Compound, Space group, Theory, Direct-transition absorption onset at α = 1 × 10⁴ cm⁻¹ [eV], Calculated absorption onset relative to the band gap [eV], Direct-transition absorption onset at α = 10 × 10⁴ cm⁻¹ [eV], Optical absorption coefficient for vertical transitions at a wavelength of 589 nm [per μm], Photovoltaic efficiency limit of a 0.5 μm film from direct optical transitions [%]
rhombohedral OsTlF6, "R-3m, No. 166", r2SCAN shifted to the HSE06 gap, 3.62, 0.11, 3.71, 0.00, 0.7
Al11O15N, P1, r2SCAN shifted to the HSE06 gap, 6.27, 0.31, 8.05, 0.00, 0.0
monoclinic HfAg2BaF8, "P2/m, No. 10", r2SCAN shifted to the HSE06 gap, 5.82, 1.48, 7.21, 0.00, 0.0
rhombohedral NpO2F2, "R-3m, No. 166", r2SCAN+rVV10 shifted to the HSE06 gap, 4.32, 0.71, 6.58, 0.00, 0.0